Calculated properties

At the DFT (LDA) level, a neutral fluorine interstitial defect in MnTe<sub>2</sub>S<sub>6</sub> in No. 12 (27 atoms per supercell) shows a net spin moment of the cell of 10 μB and a largest spin moment on one atom of 3.812 μB.
At the DFT (r2SCAN) level, a neutral iron-site vacancy in Sr<sub>2</sub>RuFeO<sub>6</sub> in No. 12 (40 atoms per supercell) shows a net spin moment of the cell of 24 μB and a largest spin moment on one atom of 3.966 μB.
According to DFT (r2SCAN), Co substituting for Pd in a sheet of PdF4 (1 in 4) (remark: doubtful: the moment doesn't fit the electron count, so bands are partly filled on this k-mesh) has a net spin moment of the cell of 2.783 μB and a largest spin moment on one atom of 2.480 μB.
According to DFT (LDA), Pb substituting for In in Ag2InAlTe4 in I-4 (1 in 5) (remark: doubtful) has a net spin moment of the cell of 0.428 μB and a largest spin moment on one atom of 0.080 μB.
According to DFT (r2SCAN), Sn substituting for I (site 2 of 2) in a sheet of LiInI4O12 (1 in 8) has a net spin moment of the cell of 1 μB and a largest spin moment on one atom of 0.810 μB.
According to SCAN+rVV10, a neutral uranium-site vacancy in caesium uranate in No. 65 (28 atoms per supercell) has a net spin moment of the cell of 6 μB and a largest spin moment on one atom of 0.800 μB.
According to AM05, an antimony atom occupying a nickel lattice site in wolframite nickel tungsten oxide (sublattice concentration 1/4) (remark: not the ground state) has a net spin moment of the cell of 5 μB and a largest spin moment on one atom of 1.389 μB.
According to DFT-PBEsol, a nitrogen atom occupying an oxygen lattice site (site 5 of 5) in Zn<sub>2</sub>In<sub>2</sub>O<sub>5</sub> in No. 160 (sublattice concentration 1/20) has a net spin moment of the cell of 1 μB and a largest spin moment on one atom of 0.454 μB.
According to DFT (r2SCAN), a neutral missing K atom (v_K) (site 1 of 2) in RbK2LaI6 in R3 (30-atom host supercell) has a net spin moment of the cell of 1 μB and a largest spin moment on one atom of 0.155 μB.
At the DFT-PBEsol level, a neutral phosphorus-site vacancy in Al<sub>4</sub>PAsSb<sub>2</sub> in No. 156 (32 atoms per supercell) (remark: doubtful) shows a net spin moment of the cell of 0.333 μB and a largest spin moment on one atom of 0.017 μB.
According to hybrid DFT (HSE06), a gold atom occupying a cadmium lattice site (site 1 of 3) in Cd<sub>3</sub>Zn<sub>2</sub>S<sub>4</sub>Te in No. 5 (sublattice concentration 1/9) (remark: doubtful: a missing or small moment may come from starting with too little spin, or none) has a net spin moment of the cell of 0.000 μB and a largest spin moment on one atom of 0.000 μB.
At the DFT (LDA) level, a neutral Zn vacancy (site 1 of 5) in MgZn5SSe5 in Pm (24-atom cell) (remark: doubtful) shows a net spin moment of the cell of 0.046 μB.
According to mBEEF, a phosphorus atom occupying a sulfur lattice site (site 1 of 2) in Ga<sub>8</sub>TeSe<sub>5</sub>S<sub>2</sub> in No. 1 (sublattice concentration 1/4) (remark: doubtful: the moment doesn't fit the electron count, so bands are partly filled on this k-mesh) has a net spin moment of the cell of 0.556 μB and a largest spin moment on one atom of 0.071 μB.
At the rVV10 level, neutral antisite bromine on the plutonium sublattice in plutonium(III) bromide in No. 63 (24 atoms per supercell) shows a net spin moment of the cell of 23.31 μB and a largest spin moment on one atom of 4.662 μB.
According to DFT (r2SCAN), a germanium atom occupying a gallium lattice site (site 1 of 2) in GaAlB<sub>2</sub>N<sub>4</sub> in No. 156 (with 25% germanium) has a net spin moment of the cell of 1 μB and a largest spin moment on one atom of 0.216 μB.
At the vdW-DF2 level, a gallium atom occupying a zinc lattice site in CsRb<sub>3</sub>Zn<sub>2</sub>Sn<sub>2</sub> in No. 6 (sublattice concentration 1/8) (remark: doubtful: the moment doesn't fit the electron count, so bands are partly filled on this k-mesh) shows a net spin moment of the cell of 0.739 μB and a largest spin moment on one atom of 0.074 μB.
According to r2SCAN+rVV10, a zirconium atom occupying a cobalt lattice site in Fe<sub>2</sub>CoGe in No. 216 (sublattice concentration 1/8) (remark: doubtful) has a net spin moment of the cell of 45.93 μB.
At the PBEsol+SOC level, a zirconium atom occupying a copper lattice site in Cu<sub>2</sub>CdSiS<sub>4</sub> in No. 31 (with 25% zirconium) (remark: doubtful) shows a net spin moment of the cell of 0.333 μB, a largest spin moment on one atom of 0.138 μB and a largest orbital moment on one atom, in size of 0.007 μB.
At the TASK level, a neutral phosphorus self-interstitial in In<sub>4</sub>N<sub>3</sub>P in No. 6 (32 atoms per supercell) shows a net spin moment of the cell of 1 μB and a largest spin moment on one atom of 0.200 μB.
At the mBJ level, an iron atom occupying a titanium lattice site in tetragonal dimagnesium titanate (sublattice concentration 1/4) shows a net spin moment of the cell of 2 μB and a largest spin moment on one atom of 1.738 μB.
At the DFT (r2SCAN) level, a cobalt atom occupying a copper lattice site in 2H-YCuO<sub>2</sub> in No. 194 (sublattice concentration 1/8) shows a net spin moment of the cell of 2.001 μB and a largest spin moment on one atom of 1.964 μB.
According to DFT (r2SCAN), an aluminum atom occupying a tin lattice site (site 2 of 2) in SnTaO<sub>3</sub> in No. 5 (sublattice concentration 1/6) (remark: doubtful: the moment doesn't fit the electron count, so bands are partly filled on this k-mesh) has a net spin moment of the cell of 0.556 μB and a largest spin moment on one atom of 0.025 μB.
According to DFT-PBEsol, a chromium atom occupying a titanium lattice site in rhombohedral barium metatitanate (with 25% chromium) has a net spin moment of the cell of 2 μB and a largest spin moment on one atom of 1.544 μB.
At the DFT (r2SCAN) level, a neutral Cu-on-S antisite in KCuS in P63/mmc (24-atom cell) (remark: doubtful) shows a net spin moment of the cell of 0.125 μB and a largest spin moment on one atom of 0.015 μB.
At the hybrid DFT (HSE06) level, a neutral Y vacancy in LiYF4 in I41/a (24-atom cell) shows a net spin moment of the cell of 3 μB and a largest spin moment on one atom of 0.502 μB.
At the DFT (LDA) level, a neutral Cl interstitial in RbNiInCl6 in P312 (27-atom cell) shows a net spin moment of the cell of 5 μB and a largest spin moment on one atom of 1.286 μB.
At the DFT (r2SCAN) level, a neutral C vacancy in KBC4N4 in I41/a (40-atom cell) shows a net spin moment of the cell of 2 μB and a largest spin moment on one atom of 1.187 μB.
At the HISS level, a neutral cadmium-site vacancy (site 2 of 5) in Cd<sub>5</sub>ZnSTe<sub>5</sub> in No. 25 (24 atoms per supercell) (remark: doubtful) shows a net spin moment of the cell of 0.250 μB and a largest spin moment on one atom of 0.121 μB.
At the DFT (r2SCAN) level, a zinc atom occupying a gallium lattice site in GaAl<sub>2</sub>B<sub>2</sub>N<sub>5</sub> in No. 44 (sublattice concentration 1/5) shows a net spin moment of the cell of 1 μB and a largest spin moment on one atom of 0.251 μB.
At the WC level, a neutral oxygen-site vacancy (next to 2 H) in kieserite-type H<sub>2</sub>NiSeO<sub>5</sub> (36 atoms per supercell) shows a net spin moment of the cell of 8 μB and a largest spin moment on one atom of 1.620 μB.
According to DFT-PBEsol, a nitrogen atom occupying an oxygen lattice site (site 2 of 3) in CaMg<sub>3</sub>O<sub>4</sub> in No. 47 (sublattice concentration 1/16) has a net spin moment of the cell of 1 μB and a largest spin moment on one atom of 0.620 μB.
At the hybrid DFT (HSE06) level, a manganese atom occupying a cobalt lattice site in CoPt<sub>3</sub> in No. 187 (sublattice concentration 1/9) (remark: doubtful) shows a net spin moment of the cell of 28.45 μB.